Computed values

PBEsol gives Ag2 Au6 Ge1 (010) in Cmmm (film thickness 7.0 Å) a surface energy σ of 1.07 J m⁻².

optB86b-vdW predicts that Sc substituting for Ti in MoSi2-type Ti2Pd in I4/mmm (1 in 18) (remark: doubtful: it includes the strain energy of another functional's geometry) has a substitution energy E_sub of 0.10 eV.